{"compound": "rhombohedral IrMgLi2Ge", "space_group": "R3m", "method": "PBE", "average volume per atom [Å³/atom]": 15}
{"compound": "monoclinic SnC2O4", "space_group": "C2/c", "method": "r2SCAN+rVV10", "average volume per atom [Å³/atom]": 13}
{"compound": "orthorhombic BiSeBr", "space_group": "Pnma", "method": "r2SCAN+rVV10", "average volume per atom [Å³/atom]": 30}
{"compound": "tetragonal RaTeI", "space_group": "P4bm", "method": "r2SCAN", "average volume per atom [Å³/atom]": 43}
{"compound": "orthorhombic AuPtRa2", "space_group": "Amm2", "method": "r2SCAN", "average volume per atom [Å³/atom]": 34}
{"compound": "trigonal Ga3Sr3Si2AsO14", "space_group": "P321", "method": "PBEsol", "average volume per atom [Å³/atom]": 13}
{"compound": "Ir5PtBe4", "space_group": "P4/mmm", "method": "r2SCAN", "average volume per atom [Å³/atom]": 12}
{"compound": "ZnZr(BO3)2", "space_group": "R-3", "method": "r2SCAN+rVV10", "average volume per atom [Å³/atom]": 10}
{"compound": "orthorhombic CrSeBr", "space_group": "Pmmn", "method": "r2SCAN", "average volume per atom [Å³/atom]": 25}
{"compound": "cubic CdAu2Zr", "space_group": "Fm-3m", "method": "r2SCAN", "average volume per atom [Å³/atom]": 19}
{"compound": "tetragonal Sn3Li2", "space_group": "P4/mmm", "method": "r2SCAN", "average volume per atom [Å³/atom]": 22}
{"compound": "hexagonal MoNbIn2S4", "space_group": "P-6m2", "method": "rev-vdW-DF2", "average volume per atom [Å³/atom]": 21}